First-principles data

With rev-vdW-DF2//r2SCAN+rVV10, we obtain for the reaction GeCl2(g) + Cl* → GeCl3* (insertion in a surface bond) at a surface Ge atom on Cl-terminated Ge(110) (periodic surface cell, 1.36 nm²) (remark: not checked against measurements; includes the strain of a crowded layer) an Ea from the adsorbed state of 1.11 eV, an apparent activation energy (TS relative to the separated reactants) of 0.62 eV, a reverse barrier height Eb,rev of -0.03 eV and an Ea,overall (largest energy increase from any state to a later one) of 1.15 eV.

With HSE06 ΔSCF on r2SCAN+rVV10 geometries, we obtain for a Cl atom (bonded to Al, and to Hf of the surface) of intact adsorbed AlCl3 on fluorinated (-111) facet of m-HfO2 (θ_F = 18.3 nm⁻²) (adsorbate coverage of 0.76 per nm²) (remark: its lab check passed, but had no case like this; the surface is metastable, as it has a lower form; a bond of the surface opens) a Cl 2p3/2 core-level binding energy (CLBE, from the surface's pre-adsorption vacuum level, aligned to one measured peak) of 206.72 eV.

Calculations on a substitutional copper impurity at the yttrium site (CuY) in cubic Y2O3 (charge +1, spin 1/2, on the Y site with 6 O at a mean 2.28 Å, about C1 symmetry, nucleus: O with 1 Cu at 1.91 Å and 3 Y at 2.35 to 2.74 Å, 3.05 Å from the atom with the most spin) with HSE06 yield an a_iso(¹⁷O) of -4.44 MHz, an anisotropic ¹⁷O hyperfine coupling constant b (A∥ = a + 2b) of -4.95 MHz, a ¹⁷O quadrupolar coupling constant CQ of -7.79 MHz, a η of 0.14, a Voronoi spin population of the atom of 0.029 electrons and a site-projected net spin of s character (PAW sphere) of 0.001 electrons.

Calculations on a bilayer of SnSSe (Se-Sn-S from the bottom) on HfSe2 sliding from AbC AbC to AbC BcA stacking (sites lettered from the bottom, anions in capitals, strained to a common lattice) with LDA (remark: not checked against measurements) yield a maximum interlayer shear stress for sliding out of AbC AbC stacking of 472 MPa.

With optB88-vdW on rev-vdW-DF2 geometries, we obtain for an ordered monolayer of the amine C18H39N (R-NH2 → RNH2*, R = octadecyl) on unmodified titanium (0001) (molecules packed at 3.85 per nm², 2 to a cell) (remark: not checked against measurements; r2SCAN+rVV10's magnetism here may be an artefact; without spin, though the layer may be magnetic) a per-molecule reaction energy ΔEr (from the uncoated surface and gaseous reactant, ΔEr < 0 favorable) of -3.24 eV.

Calculations on Ge–O bond cleavage in Ge(OGeH3)(OH)2-OGeH3 (a cluster model of GeO2) by H3PO4 in aqueous solution (associative pathway, 3 additional explicit waters, etchant concentration 1 mol/L) with ωB97M-V/C-PCM//B3LYP-D4 (remark: this method missed its lab check) yield a Gibbs free energy of association of the separated reactants into the reactant complex at 25 °C of 2.5 kJ/mol, a ΔG of the first intermediate (adduct) vs. separated reactants at 25 °C of 11.5 kJ/mol, a ΔG of the second intermediate vs. separated reactants (adduct, 25 °C) of 19.5 kJ/mol, a Gibbs free energy of TS2 (Ge–O bond cleavage) relative to the separated reactants at 25 °C of 25.1 kJ/mol and a ΔGPC relative to isolated reactants (T = 25 °C) of 13.4 kJ/mol.

Calculations on an O atom (bonded to 3 In and 1 Ga; to 2 In and 1 Ga without the defect; 3.44 Å from the defect) at interstitial H (charge +1; as a hydroxyl; nearest metals Ga at 2.7 Å, In at 2.7 Å, In at 2.8 Å, In at 2.9 Å and In at 3.0 Å) in amorphous multicomponent oxide with In, Ga and Zn cations in a mole ratio of 4:1:1 with r2SCAN (remark: such values missed their lab check; a learned potential made the glass; includes a lasting rearrangement of the glass) yield a ¹⁷O QCC (C_Q) of -2.22 MHz and a quadrupole asymmetry parameter η of 0.72.

With DD-PBE0 on HSE06 geometries, we obtain for a complex of a substitutional calcium impurity at the aluminum site and a substitutional zirconium impurity at the aluminum site (CaAl–ZrAl) in AlN (-1 charge state, S = 1/2, symmetry close to Cs) a N↑ − N↓ summed over all Al atoms of 0.18 electrons, a N↑ − N↓ summed over all Ca atoms of 0.03 electrons, a N↑ − N↓ summed over all N atoms of 0.26 electrons and a N↑ − N↓ summed over all Zr atoms of 0.54 electrons.

With harmonic transition-state theory on rev-vdW-DF2, we obtain for the reaction Ir(MeCp)(cod)* → Ir(MeCp)* + cod* on Ir(111) precovered with 7.4 O per nm² (1.61 nm² cell, cod: 1,5-cyclooctadiene) (remark: this method missed its lab check on clean surfaces' barriers; includes a transfer of charge that depends on the cell, and is probably overstated; DFT didn't follow the whole path; may be too fast, as any rise to the separated fragments isn't counted) a log10(kf/s⁻¹) at 200 °C of -5.4, a log10(kf/s⁻¹) at 300 °C of -2.0 and a log10(kf/s⁻¹) at 400 °C of 0.3.

With r2SCAN+rVV10, we obtain for the band of the bend of OH bonded to Si (5 modes per cell) at the reacting site before the step O-H* + MoO2Cl2 → O-MoO2Cl* + HCl on OH-functionalized Si(111) surface with one group bonded to each top-layer Si (supercell cross-section 1.2 nm²) (remark: not checked against measurements; an idealized termination) an out-of-plane IR intensity per cell of 150 km/mol.

With DD-r2SCAN, we obtain for a complex of a substitutional nitrogen impurity at the oxygen site and a substitutional nitrogen impurity at the oxygen site (NO–NO) in cubic Sc2O3 (space group No. 206) (lowest formation energy configuration for each q) (remark: the supercell may bias an open shell's anisotropy; not checked against measurements) a lowest (most negative or least positive) strain derivative of the formation energy among defect orientations, (001) biaxial tension, charge state +2, Fermi level at the valence band maximum of -150 meV/%, a largest (most positive) strain derivative of the formation energy among defect orientations, (001) biaxial tension, charge state +2, Fermi level at the valence band maximum of 25 meV/%, a rate of change of the formation energy with uniaxial-stress tensile strain along [110], q = +2, Fermi energy at the valence band edge, lowest value over orientations of -58 meV/% and a max ∂E_form/∂ε for [110] uniaxial stress, tension positive, maximum taken over orientations, charge state q = +2, εF = VBM of 55 meV/%.

With ωB97M-V//ωB97X-D3(BJ), we obtain for the gas-phase dissociation ZrCl3(hfac) → ZrCl2(hfac) + Cl (hfac: hexafluoroacetylacetonato) (remark: not checked against measurements) a bond dissociation energy D_0 of 3.71 eV.

Calculations on B_C–H complex near the SiO2/4H-SiC(11-20) interface (Δz = 2.2 Å into 4H-SiC from interface 1) with r2SCAN (remark: one site in one model; not checked against measurements) yield an energy released on binding a free H atom, with the defect in charge state -1 both before and after of 1.16 eV, a H binding energy Eb (free-atom reference, positive if bound, EF at 4H-SiC midgap) of 2.57 eV and a BE w.r.t. free H atom (positive = bound, EF at 4H-SiC CB edge) of 1.27 eV.

Calculations on decomposition of Si3H8* to SiH3SiH2* + SiH3* on C54-structured TiSi2(111) with Si termination and a precoverage of 15.4 F/nm² (cell cross-section 1.36 nm^2) with harmonic transition-state theory on r2SCAN+rVV10//rev-vdW-DF2 (remark: the same calculation in rev-vdW-DF2 missed its lab check on clean surfaces' barriers; the layer has a lower arrangement that the search missed; the surface itself rearranges; counts from the reactant's rearranged layer; the top may be too high, as its layer is in a higher form than the reactant's; may include a further rebuilding of the surface; only an estimate, as no saddle converged) yield a log10(sr) at 300 °C, with sr the reactive sticking coefficient without blocking by the layer of -27.7.

With RPBE on r2SCAN geometries, we obtain for Pt solute in NiSi2 (space group No. 225) (element-rich limits at μi = μi(pure element) or where a vacancy formation energy reaches zero, other compounds neglected) (remark: the same calculation in r2SCAN missed its lab check; may not be converged with the cell's size; this route is in doubt) an equilibrium activation energy Q for diffusion via Si vacancies in the Ni-rich limit, measured from its lowest-energy site of 1.86 eV and a Si-rich equilibrium activation enthalpy of diffusion via V_Si, with its most stable site as the zero of energy of 2.44 eV.

With harmonic transition-state theory on optB88-vdW//rev-vdW-DF2, we obtain for the reaction of 1,3-cyclohexadiene (chd*) to cyclo[CH2CHCHCHCHCH]* + H* on F-covered Mo(110) with 10.7 F per nm² (1.12 nm² cell, chd: 1,3-cyclohexadiene) (remark: the same calculation in rev-vdW-DF2 missed its lab check on clean surfaces' barriers; the layer rearranges into a higher form than its reference, and a lower one may exist; the layer has a lower arrangement that the search missed; may be too fast, as any rise to the separated fragments isn't counted) a log10(kf/s⁻¹) at 200 °C of 11.3, a log10(kf/s⁻¹) at 300 °C of 11.6 and a log10(kf/s⁻¹) at 400 °C of 11.9.

Calculations on Si–N bond cleavage in the silicon nitride cluster model Si(NH2)2(OH)-N(SiH3)2 by HF with H3PO4 in aqueous solution (associative route in 1 M pre-associated etchant with 3 extra explicit solvent waters) with PBE0-D3(BJ)/SMD//B3LYP-D4 (remark: this method missed its lab check) yield a Gibbs free energy of association of the separated reactants into the reactant complex at 25 °C of -12.5 kJ/mol, a ΔG of the first intermediate (adduct) vs. separated reactants at 25 °C of -27.4 kJ/mol, a Gibbs free energy change from the isolated reactants to the second transition state (involving 2 H transfers) at 25 °C of -12.9 kJ/mol, a ΔG of the second intermediate vs. separated reactants (adduct, 25 °C) of -64.3 kJ/mol, a free-energy change from the separated reactants to the third transition state at 25 °C (formation of the Si-F bond and transfer of 2 H) of -18.4 kJ/mol and a relative free energy ΔG of the adduct INT3 at 25 °C with the separated reactants as reference of -92.8 kJ/mol.

Calculations on the gas-phase dissociation Nb(iPr)F4⁻ → Nb(iPr)F3 + F⁻ with ωB97M-V//ωB97X-D3(BJ) (remark: not checked against measurements) yield a dissociation energy (T = 0 K) of 3.67 eV.

With HSE06, we obtain for H_int in a-InGaSnZnO, In:Ga:Sn:Zn = 2:1:1:2 (sample #2, 145 atoms) (remark: a learned potential made the glass; the activation energy is too high, to judge by measurements on In-Ga-Zn oxides) a percolation barrier for migration, referenced to the deepest site, charge +1 of 1.33 eV.

Calculations on the reactant complex of the gas-phase protolysis Ta(CH3O)(CH3)2Cl2 + CH3OH → Ta(CH3O)2(CH3)Cl2 + CH4 (singlet) with ωB97X-D3(BJ) yield a d(H–C) for the bond formed by the reaction of 2.32 angstrom and a hydrogen-carbon bond order from Mayer analysis for the bond that the reaction forms of 0.00.

With r2SCAN, we obtain for ZrN (space group No. 225) (tensile axis ∥ [211], all other σij = 0) a transverse strain perpendicular to the loading direction and to [01-1] at 15% tensile strain of -3.7 %, a transverse strain perpendicular to the loading direction and to [01-1] at 16% tensile strain of -3.9 %, a transverse strain perpendicular to the loading direction and to [01-1] at 17.5% tensile strain of -4.1 % and a transverse strain perpendicular to the loading direction and to [01-1] at 20% tensile strain of -4.4 %.

Calculations on gaseous W(OH)2 (name: dihydroxotungsten) with binary-encounter-Bethe (BEB) theory on G0W0 levels//ωB97X-D3(BJ) (remark: not checked against measurements; a ground state's spin is unsure) yield a Maxwellian-averaged ionization rate coefficient at an electron temperature of 2 eV of 1.4e-15 m³/s, a Maxwellian-averaged ionization rate coefficient at an electron temperature of 3 eV of 6.7e-15 m³/s, a Maxwellian-averaged ionization rate coefficient at an electron temperature of 5 eV of 2.7e-14 m³/s and a Maxwellian-averaged ionization rate coefficient at an electron temperature of 10 eV of 1e-13 m³/s.

Calculations on P on Si's site next to a vacancy of C in 4H-SiC (space group P63mc) (on the quasi-cubic site of C and the quasi-cubic site of Si, net spin 0 μB at charge +1 and 1 μB at charge 0, in a metastable form at charge +1) with r2SCAN (remark: this method missed its lab check) yield a (+1/0) thermodynamic transition level above the valence band edge of 1.64 eV and a (+1/0) thermodynamic transition level below the conduction band edge of 0.97 eV.

Calculations on the band of the O-H stretch of hydrogen-bonded OH bonded to Si (one mode per cell) at the reacting site after the step O-H* + MoOCl4 → O-MoOCl3* + HCl on hydroxylated (101) face of α-cristobalite SiO2 with 4.9 OH nm⁻² present as single silanols (supercell cross-section 1.6 nm²) with PBEsol (remark: not checked against measurements; the product may have lower forms; rough, from few k-points) yield a per-cell infrared absorption intensity summed over x and y in the surface plane of 920 km/mol.

With harmonic transition-state theory on r2SCAN+rVV10//rev-vdW-DF2, we obtain for the reaction (CH3)2NNH2* → N(CH3)2* + NH2* on Ru(0001) precovered with 9.8 O per nm² (1.02 nm² cell) (remark: the same calculation in rev-vdW-DF2 missed its lab check on clean surfaces' barriers; may be too fast, as any rise to the separated fragments isn't counted) a log10(kf/s⁻¹) at 200 °C of 5.8, a log10(kf/s⁻¹) at 300 °C of 7.2 and a log10(kf/s⁻¹) at 400 °C of 8.2.

Calculations on an O atom (bonded to 3 Ga at 1.82 to 1.99 Å) (the higher in coupling of 2 such) in amorphous Ga2O3 (undefected host, quenched structure no. 8) with LAK on r2SCAN geometries (remark: such values missed their lab check; a learned potential made the glass) yield a ¹⁷O QCC (C_Q) of 5.34 MHz.

Calculations on a free-standing ZrO2 slab (parent phase: monoclinic P21/c, orientation: (111), cation layers: 6) (bare, doped with 1 Al for Zr and 1 interstitial H per 49 Å² cell, dopants in the middle layers) with r2SCAN on r2SCAN+rVV10 geometries (remark: not checked against measurements) yield a ΔE_sol(Al) (corundum + H2O in, monoclinic ZrO2 out) of 1.003 eV per Al and a magnitude of the doping-induced change in the vacuum-level step of 0.17 eV.

Calculations on an O atom (in C2H3O2; bonded to C, and to Sn of the surface) of the adsorbed product of the step OH* + AcOH → OAc* + H2O on rutile SnO2(110) bearing terminal and bridging OH at 4.7 and 4.7 nm⁻² respectively (adsorbate coverage of 0.78 per nm²) with r2SCAN ΔSCF on r2SCAN+rVV10 geometries (remark: its lab check passed, but had no case like this; the product may have lower forms) yield an O 1s core-level binding energy (CLBE, from the surface's pre-adsorption vacuum level, aligned to one measured peak) of 537.18 eV, an EB(O 1s) − EB(substrate O 1s) of 1.18 eV, an O 1s CLS in the initial-state approximation, relative to the substrate peak of 0.15 eV and an O 1s core-level shift from the substrate line (final-state part only) of 1.03 eV.

Calculations on an isolated Cl adatom on the bare RuO2(110) surface with rev-vdW-DF2 (remark: not checked against measurements) yield an adatom adsorption energy, E_ads = E(slab+atom) − E(slab) − E(atom) of -3.013 eV.

Calculations on the surface reaction SiH3Cl* → SiH2Cl* + H* over MnP-structured RhSi(011), Si-terminated, axes b < a < c, with a preadsorbed F density of 10.1 per nm² (cell cross-section 1.58 nm^2) with RPBE//rev-vdW-DF2 (remark: the layer has a lower arrangement that the search missed; the saddle has no imaginary mode on a rigid slab; the surface itself rearranges; counts from the reactant's rearranged layer; may include a further rebuilding of the surface; any barrier to entering the layer is left out; the saddle is mainly another motion than the bond's breaking) yield a transition-state energy relative to the gas-phase reactant of 0.59 eV.

With HSE06 (partly with r2SCAN force constants) + T-matrix and Boltzmann transport, we obtain for an interstitial iron atom (Fe_i) in BN (space group No. 216) (q = +1, 1 unpaired spin, defect density 1e20 cm⁻³, RTA at 300 K without phonon-carrier scattering) (remark: the same calculation in r2SCAN missed its lab check on dopants that give free carriers; the defect's scattering is probably a little low; leaves out scattering by the defect's spin or reorientation; from a small supercell, whose images affect the defect strongly; rough, as a distortion around the defect is nearly unstable) an upper cutoff frequency for 50% of the cumulative phonon thermal conductivity of 11 THz and a MFP at the 50% point of the phonon thermal conductivity accumulation function of 45 nm.

With HSE06, we obtain for Mn on Ga's site next to a vacancy of Ga in wurtzite GaN (space group P63mc) (charge +2, spin 5/2, about Cs symmetry, nucleus: Ga with 4 N at 1.93 to 1.95 Å, 5.17 Å from the atom with the most spin) (remark: a state with opposed spins is lower; the ground state is unsure; the isotropic part lacks core polarization) a principal value of A(⁶⁹Ga) closest to zero of -20.0 MHz, an intermediate-magnitude principal value of the ⁶⁹Ga hyperfine tensor of -20.4 MHz and a largest-magnitude principal value of the ⁶⁹Ga hyperfine tensor of -20.7 MHz.